Simulation summary

Calculations on ZrTi2Te [Cmcm, No. 63] with r2SCAN (remark: metallic, and in good metals electrons carry most of the heat) yield a bulk over shear modulus of 3.67, a longitudinal sound speed of 4.88 km/s, a transverse sound speed of 2.18 km/s, a mean sound speed of 2.46 km/s, a Debye temperature of 271 K and a minimum lattice thermal conductivity of 0.70 W/(m K).
Calculations on C17H11ClO2 [P21, No. 4] with r2SCAN+rVV10 yield a bulk over shear modulus of 2.45, a longitudinal sound speed of 3.47 km/s, a transverse sound speed of 1.79 km/s, a mean sound speed of 2.00 km/s, a Debye temperature of 274 K and a minimum lattice thermal conductivity of 0.83 W/(m K).
With r2SCAN, we obtain for NiPdRhS4 [Imma, No. 74] (remark: metallic, and in good metals electrons carry most of the heat) a bulk over shear modulus of 3.83, a longitudinal sound speed of 5.45 km/s, a transverse sound speed of 2.40 km/s, a mean sound speed of 2.70 km/s, a Debye temperature of 315 K and a minimum lattice thermal conductivity of 0.87 W/(m K).
Calculations on LaMg10Ag2 [Fmmm, No. 69] with r2SCAN (remark: metallic, and in good metals electrons carry most of the heat) yield a bulk over shear modulus of 1.74, a longitudinal sound speed of 4.94 km/s, a transverse sound speed of 2.82 km/s, a mean sound speed of 3.13 km/s, a Debye temperature of 330 K and a minimum lattice thermal conductivity of 0.74 W/(m K).